First-principles data

We ran r²SCAN on NiSi₃P₄ (I4̄2m) and found that its G-modulus is 70 GPa and its modulus of elasticity is 176 GPa.